Relaxed structures from a DFT study of an O vacancy near the interface of SiO2 on the polar faces of 4H-SiC (model 3)

They can include metastable forms and reference structures, such as a clean host or a free molecule. Learned potentials proposed many of the starting structures, and made any amorphous part.

A periodic cell (C91H8O61Si119, charge +1, net moment 1 μB), relaxed in HSE06:
279
Lattice="11.0972 0 0 -0.4268 11.089 0 -0.2774 0.1456 26.3739" pbc="T T T"
C 4.113 4.509 0.611
C 3.248 7.494 0.602
C 0.016 0.075 0.744
C 7.982 0.816 0.7
C 5.007 1.538 0.715
C 1.942 2.198 0.746
C 10.112 3.027 0.731
C 7.124 3.778 0.685
C 1.142 5.229 0.747
C 8.532 9.038 0.743
C 5.477 9.648 0.7
C 9.292 5.98 0.783
C 6.296 6.725 0.761
C 0.328 8.184 0.791
C 2.398 10.425 0.847
Si 3.698 2.77 1.248
Si 9.742 1.292 1.292
Si 6.703 2.056 1.345
Si 0.71 3.51 1.345
Si 8.836 4.256 1.333
Si 5.835 4.994 1.317
Si 2.851 5.747 1.279
Si 8.021 7.214 1.314
Si 4.985 7.941 1.321
Si 4.167 10.901 1.311
Si -0.111 6.463 1.377
Si 2.02 8.668 1.394
Si 10.243 9.463 1.41
Si 7.148 10.205 1.354
Si 1.616 0.565 1.636
C 9.714 1.287 3.2
C 6.711 2.035 3.214
C 3.708 2.771 3.168
C 0.735 3.506 3.23
C 8.844 4.248 3.216
C 5.848 4.989 3.197
C 2.873 5.737 3.182
C 8.011 7.237 3.2
C 4.994 7.947 3.204
C 7.161 10.163 3.219
C 4.156 10.897 3.208
C -0.107 6.468 3.251
C 2.027 8.676 3.267
C 10.16 9.435 3.268
C 1.599 0.554 3.416
Si 8.426 2.522 3.847
Si 5.421 3.268 3.834
Si 2.446 4.01 3.837
Si 7.566 5.487 3.832
Si 4.571 6.221 3.842
Si 6.712 8.438 3.845
Si 6.292 0.305 3.851
Si 3.334 1.06 3.897
Si 0.297 1.805 3.915
Si 10.556 4.745 3.866
Si 1.601 6.95 3.88
Si 9.716 7.702 3.877
Si 3.732 9.176 3.874
Si 8.867 10.662 3.873
Si 0.756 9.894 3.95
C 6.297 0.295 5.735
C 8.43 2.518 5.734
C 5.434 3.261 5.722
C 2.455 4.005 5.732
C 7.572 5.485 5.723
C 4.579 6.221 5.729
C 6.716 8.432 5.732
C 3.322 1.05 5.773
C 0.313 1.793 5.785
C 10.567 4.745 5.751
C 1.605 6.956 5.763
C 9.713 7.701 5.76
C 3.733 9.177 5.758
C 0.751 9.905 5.814
C 8.862 10.652 5.756
Si 1.604 0.558 6.41
Si 9.706 1.289 6.386
Si 6.718 2.026 6.352
Si 3.734 2.779 6.376
Si 0.752 3.519 6.39
Si 8.858 4.25 6.357
Si 5.861 4.99 6.351
Si 2.881 5.725 6.381
Si -0.101 6.47 6.39
Si 8.002 7.206 6.367
Si 5.009 7.939 6.374
Si 2.034 8.673 6.415
Si 10.136 9.419 6.415
Si 7.151 10.15 6.372
Si 4.167 10.897 6.387
C 6.718 2.018 8.227
C 3.731 2.773 8.249
C 8.869 4.25 8.232
C 5.862 4.987 8.23
C 8.012 7.205 8.244
C 1.603 0.555 8.296
C 9.714 1.28 8.254
C 0.76 3.515 8.271
C 2.881 5.725 8.263
C -0.092 6.477 8.273
C 5.009 7.934 8.255
C 2.033 8.677 8.296
C 10.143 9.421 8.298
C 7.155 10.14 8.252
C 4.162 10.893 8.262
Si 7.155 3.753 8.832
Si 10.988 0.058 8.932
Si 8.007 0.781 8.861
Si 5.002 1.537 8.873
Si 2.039 2.284 8.922
Si 10.145 3.003 8.873
Si 4.151 4.49 8.888
Si 1.179 5.24 8.913
Si 9.298 5.98 8.878
Si 6.307 6.713 8.866
Si 3.305 7.439 8.923
Si 0.328 8.197 8.947
Si 8.442 8.915 8.92
Si 5.444 9.657 8.885
Si 2.457 10.403 8.92
C 8.004 0.766 10.727
C 10.149 2.99 10.746
C 7.163 3.752 10.69
C 6.319 6.713 10.738
C -0.113 0.064 10.837
C 4.994 1.532 10.751
C 2.046 2.287 10.824
C 4.145 4.487 10.775
C 1.177 5.24 10.807
C 9.32 5.982 10.757
C 3.299 7.431 10.827
C 8.457 8.902 10.827
C 5.444 9.647 10.764
C 2.458 10.405 10.809
C 0.339 8.209 10.86
Si 6.723 2.018 11.277
Si 8.882 4.245 11.302
Si 5.876 4.983 11.297
Si 1.609 0.558 11.438
Si 9.667 1.291 11.425
Si 0.739 3.514 11.408
Si 8.025 7.155 11.43
Si 5.025 7.915 11.386
Si 7.156 10.135 11.383
Si 4.175 10.889 11.393
Si 3.763 2.777 11.468
Si 2.873 5.7 11.473
Si -0.085 6.477 11.46
Si 2.052 8.696 11.492
Si 10.152 9.436 11.512
C 6.72 1.995 13.083
C 8.913 4.254 13.12
C 5.861 4.986 13.108
C 1.613 0.589 13.318
C 9.614 1.301 13.347
C 0.712 3.518 13.285
C 5.033 7.878 13.256
C 7.146 10.106 13.253
C 4.2 10.882 13.276
C 3.801 2.781 13.443
C 2.869 5.674 13.427
C -0.057 6.488 13.374
C 8.034 7.104 13.35
C 2.089 8.722 13.426
C 10.164 9.459 13.466
Si 6.337 0.332 13.772
Si 0.244 1.795 13.834
Si 8.286 2.655 13.846
Si 6.747 8.347 13.831
Si 3.368 1.023 13.917
Si 5.656 3.301 13.876
Si 10.518 4.761 13.879
Si 7.541 5.263 13.865
Si 4.638 6.135 13.854
Si 2.393 3.911 14.032
Si 1.656 6.995 14.028
Si 9.72 7.683 14.004
Si 3.865 9.158 13.961
Si 8.787 10.655 13.985
Si 0.816 9.994 14.065
C 7.169 3.731 15.087
O 6.486 0.558 15.386
O 0.102 1.86 15.445
O 3.432 0.837 15.54
O 10.214 4.831 15.509
O 4.861 5.921 15.463
H 9.702 7.654 15.485
O 6.719 8.236 15.453
O 4.244 9.128 15.59
O 8.479 10.648 15.618
O 2.056 3.63 15.662
O 1.779 7.185 15.665
O 1.028 10.243 15.71
H 7.174 3.724 16.171
Si 7.14 11.076 16.444
Si 1.024 2.641 16.508
Si 5.568 8.723 16.479
Si 2.408 0.165 16.595
Si 10.526 4.874 17.091
Si 4.726 6.023 17.059
Si 1.876 6.742 17.216
O 1.715 1.446 17.331
O 6.317 9.929 17.262
O 7.982 1.146 17.471
O 0.013 3.422 17.499
O 0.6 5.862 17.497
O 3.192 5.865 17.482
O 5.24 7.505 17.492
O 5.517 4.825 17.782
O 2.726 10.534 17.825
O 9.341 5.474 18.028
O 1.838 7.838 18.407
Si 7.685 1.629 18.959
O 7.083 3.127 18.969
Si 5.766 4.04 19.166
Si 2.621 10.495 19.436
Si 9.652 6.226 19.452
O 10.539 7.6 19.458
O 4.526 3.101 19.61
O 6.641 0.627 19.7
Si 0.941 8.183 19.718
O 9.074 1.604 19.797
O 3.877 9.565 19.904
O 1.201 9.791 19.865
O 8.209 6.647 20.031
O 3.136 0.88 20.124
O 6.027 5.144 20.317
O 10.415 5.099 20.357
O 5.89 7.788 20.561
Si 3.946 2.128 20.775
Si 6.798 6.475 20.779
Si 4.803 8.891 21.04
O 1.397 7.567 21.16
Si 6.389 0.535 21.302
Si 9.196 1.569 21.414
O 5.156 1.512 21.668
O 5.637 10.1 21.744
O 3.051 3.023 21.782
Si 10.434 4.416 21.814
O 9.548 3.07 21.909
O 7.743 1.089 22.011
O 2.872 5.69 22.121
O 3.822 8.143 22.077
Si 2.494 7.258 22.301
O 0.795 4.109 22.397
O 7.146 6.258 22.363
Si 2.388 4.229 22.614
O 9.721 5.488 22.788
O 8.601 9.588 23.279
Si 8.3 5.843 23.397
O 1.986 7.59 23.851
O 2.752 4.168 24.212
O 8.592 7.162 24.299
Si 7.887 8.557 24.325
O -0.276 10.908 24.252
Si 9.263 10.6 24.352
O 7.885 4.749 24.479
O 8.912 0.856 24.576
O 5.324 4.292 24.606
O 6.334 8.532 24.599
O 6.931 2.395 24.669
O 3.876 9.139 24.711
O 5.927 11.038 24.683
O 4.035 6.442 24.782
Si 3.916 4.858 25.119
Si 3.106 7.742 25.062
Si 6.747 3.883 25.21
Si 5.294 9.657 25.238
Si 7.435 1.02 25.253
Si 0.848 0.424 25.607
O 8.574 9.436 25.609
O 1.354 1.991 25.704
O 1.75 10.575 25.804
H 4.733 1.669 25.991
H 9.868 3.199 26.008
H 0.814 5.366 26.023
H 5.995 6.848 26.043
H 9.067 6.11 26.07
H 0.074 8.326 26.068

A periodic cell (C91H8O61Si119), relaxed in HSE06:
279
Lattice="11.0972 0 0 -0.4268 11.089 0 -0.2774 0.1456 26.3739" pbc="T T T"
C 4.102 4.503 0.621
C 3.266 7.49 0.588
C 0.013 0.074 0.722
C 8.002 0.81 0.693
C 5.009 1.54 0.71
C 10.112 3.028 0.74
C 7.112 3.775 0.704
C 5.493 9.655 0.676
C 1.939 2.201 0.754
C 1.14 5.231 0.754
C 9.282 5.98 0.793
C 6.299 6.72 0.769
C 0.318 8.18 0.789
C 8.502 8.987 0.801
C 2.378 10.425 0.788
Si 9.751 1.278 1.277
Si 6.712 2.04 1.333
Si 3.695 2.761 1.252
Si 8.831 4.256 1.331
Si 5.829 4.994 1.32
Si 2.851 5.749 1.275
Si 5 7.951 1.304
Si 4.162 10.893 1.266
Si 0.71 3.51 1.35
Si -0.119 6.467 1.373
Si 8.016 7.216 1.35
Si 2.015 8.67 1.356
Si 10.216 9.461 1.395
Si 7.162 10.191 1.361
Si 1.602 0.552 1.6
C 9.719 1.282 3.201
C 6.713 2.028 3.214
C 3.71 2.767 3.174
C 0.736 3.505 3.239
C 8.844 4.244 3.223
C 5.846 4.987 3.206
C 2.875 5.737 3.184
C 8.007 7.221 3.234
C 4.999 7.947 3.2
C 2.031 8.675 3.248
C 7.158 10.164 3.235
C 4.153 10.891 3.187
C -0.108 6.466 3.254
C 10.168 9.435 3.276
C 1.603 0.547 3.396
Si 6.289 0.298 3.843
Si 8.43 2.514 3.84
Si 5.424 3.261 3.829
Si 2.448 4.007 3.834
Si 7.567 5.481 3.842
Si 4.573 6.222 3.837
Si 6.714 8.436 3.848
Si 3.332 1.05 3.88
Si 0.302 1.796 3.904
Si 10.556 4.742 3.865
Si 1.602 6.952 3.868
Si 9.718 7.704 3.877
Si 3.732 9.174 3.856
Si 0.759 9.892 3.937
Si 8.871 10.657 3.87
C 6.295 0.291 5.737
C 8.434 2.511 5.737
C 5.438 3.256 5.725
C 2.459 4.001 5.736
C 7.574 5.475 5.737
C 4.583 6.217 5.732
C 6.717 8.427 5.742
C 3.325 1.043 5.768
C 0.318 1.786 5.785
C 10.569 4.74 5.757
C 1.609 6.953 5.761
C 9.717 7.696 5.768
C 3.735 9.173 5.753
C 0.758 9.901 5.813
C 8.865 10.646 5.762
Si 6.72 2.019 6.349
Si 1.609 0.551 6.403
Si 9.711 1.282 6.383
Si 3.738 2.771 6.37
Si 0.755 3.513 6.385
Si 8.861 4.242 6.358
Si 5.863 4.983 6.351
Si 2.884 5.721 6.376
Si -0.097 6.466 6.387
Si 8.006 7.2 6.367
Si 5.011 7.936 6.371
Si 2.038 8.67 6.409
Si 10.141 9.415 6.41
Si 7.153 10.147 6.369
Si 4.168 10.892 6.382
C 6.723 2.011 8.232
C 8.874 4.242 8.238
C 5.865 4.979 8.236
C 1.609 0.547 8.298
C 9.719 1.273 8.258
C 3.736 2.765 8.251
C 0.764 3.507 8.274
C 2.885 5.719 8.266
C -0.086 6.471 8.277
C 8.017 7.198 8.251
C 5.012 7.928 8.26
C 2.038 8.67 8.299
C 10.148 9.414 8.302
C 7.159 10.134 8.257
C 4.165 10.885 8.265
Si 7.159 3.745 8.834
Si 10.993 0.051 8.931
Si 8.012 0.774 8.862
Si 5.007 1.528 8.873
Si 2.044 2.276 8.919
Si 10.15 2.996 8.873
Si 4.155 4.482 8.887
Si 1.184 5.233 8.912
Si 9.304 5.973 8.879
Si 6.311 6.706 8.866
Si 3.31 7.432 8.923
Si 0.333 8.19 8.946
Si 8.447 8.91 8.92
Si 5.449 9.651 8.887
Si 2.463 10.395 8.92
C 8.01 0.757 10.734
C 7.169 3.742 10.696
C 6.325 6.704 10.742
C 5 1.523 10.757
C 2.052 2.279 10.827
C 10.156 2.981 10.751
C 4.151 4.478 10.779
C 1.183 5.232 10.811
C 9.327 5.974 10.762
C 3.305 7.422 10.833
C 8.462 8.895 10.834
C 5.45 9.638 10.773
C 2.466 10.396 10.816
C -0.533 11.145 10.841
C 0.345 8.201 10.867
Si 6.729 2.008 11.282
Si 8.889 4.236 11.304
Si 5.882 4.974 11.298
Si 1.615 0.549 11.438
Si 9.673 1.282 11.426
Si 0.746 3.506 11.409
Si 8.032 7.147 11.43
Si 5.031 7.905 11.391
Si 7.162 10.128 11.391
Si 4.183 10.88 11.4
Si 3.769 2.768 11.469
Si 2.88 5.691 11.475
Si -0.077 6.469 11.463
Si 2.059 8.686 11.497
Si 10.157 9.428 11.515
C 6.727 1.983 13.091
C 8.922 4.245 13.124
C 5.87 4.974 13.111
C 1.62 0.579 13.32
C 0.72 3.509 13.289
C 5.042 7.863 13.266
C 7.153 10.098 13.269
C 4.211 10.871 13.29
C 9.62 1.291 13.352
C 3.808 2.77 13.449
C 2.878 5.663 13.434
C -0.047 6.479 13.384
C 8.042 7.094 13.352
C 2.097 8.711 13.435
C 10.168 9.452 13.474
Si 6.346 0.325 13.795
Si 0.25 1.785 13.835
Si 8.295 2.647 13.849
Si 6.757 8.335 13.836
Si 3.374 1.012 13.92
Si 5.664 3.291 13.88
Si 10.526 4.751 13.886
Si 7.55 5.253 13.866
Si 4.648 6.117 13.864
Si 2.4 3.9 14.036
Si 1.668 6.983 14.042
Si 9.727 7.673 14.007
Si 3.875 9.144 13.971
Si 8.792 10.65 14.002
Si 0.82 9.983 14.064
C 7.179 3.721 15.091
O 6.505 0.563 15.413
O 0.104 1.851 15.446
O 3.434 0.824 15.543
O 10.225 4.82 15.518
O 4.875 5.879 15.472
H 9.704 7.644 15.489
O 6.735 8.213 15.458
O 4.259 9.103 15.601
O 8.485 10.658 15.639
O 2.059 3.618 15.667
O 1.806 7.166 15.682
O 1.023 10.233 15.709
H 7.183 3.715 16.175
Si 1.025 2.63 16.51
Si 5.583 8.688 16.487
Si 7.147 11.068 16.482
Si 2.405 0.152 16.592
Si 10.536 4.862 17.101
Si 4.757 5.97 17.073
Si 1.904 6.715 17.234
O 1.714 1.432 17.33
O 6.322 9.9 17.27
O 0.013 3.403 17.505
O 0.625 5.833 17.5
O 3.22 5.833 17.497
O 5.27 7.458 17.489
O 7.977 1.092 17.569
O 5.551 4.763 17.791
O 2.715 10.51 17.816
O 9.354 5.46 18.036
O 1.859 7.802 18.433
Si 7.671 1.545 19.074
O 7.128 3.08 19.081
Si 5.8 4.011 19.206
O 10.542 7.577 19.447
Si 2.578 10.505 19.427
Si 9.627 6.224 19.465
O 4.538 3.096 19.648
Si 0.936 8.168 19.725
O 6.523 0.62 19.756
O 1.16 9.785 19.834
O 3.831 9.602 19.932
O 9.026 1.344 19.965
O 8.178 6.688 19.985
O 3.044 0.914 20.062
O 6.032 5.168 20.306
O 10.339 5.107 20.412
O 5.859 7.83 20.476
Si 3.847 2.139 20.769
Si 6.773 6.528 20.753
Si 4.776 8.895 21.037
O 1.376 7.593 21.183
Si 6.248 0.546 21.36
Si 9.086 1.475 21.593
O 4.975 1.464 21.715
O 2.92 3.038 21.736
O 5.579 10.095 21.785
O 9.566 2.983 21.872
Si 10.34 4.391 21.86
O 3.825 8.093 22.049
O 7.542 1.198 22.078
O 2.821 5.675 22.098
O 7.089 6.366 22.332
Si 2.485 7.245 22.309
O 0.709 4.158 22.458
Si 2.308 4.237 22.626
O 9.542 5.363 22.847
O 8.797 9.718 23.236
Si 9.854 0.131 23.366
Si 8.205 6.001 23.427
O 2.038 7.576 23.867
O 0.267 0.18 24.002
O 2.698 4.176 24.21
O 8.708 7.33 24.168
Si 8.116 8.792 24.384
O 6.507 8.702 24.512
O 9 0.809 24.56
O 5.232 4.054 24.646
O 7.622 5.061 24.578
O 7.21 2.499 24.677
O 3.99 9.087 24.687
O 5.905 11.167 24.701
O 4.088 6.38 24.772
Si 3.896 4.801 25.126
Si 3.19 7.715 25.056
Si 7.554 1.036 25.223
Si 6.724 3.906 25.233
Si 5.396 9.698 25.194
Si 0.781 0.463 25.518
O 1.348 2.017 25.725
O 8.604 9.381 25.798
O 1.69 10.591 25.753
H 4.743 1.683 25.987
H 9.872 3.199 26.017
H 0.81 5.366 26.031
H 6.044 6.861 26.048
H 9.037 6.143 26.077
H 0.036 8.331 26.067
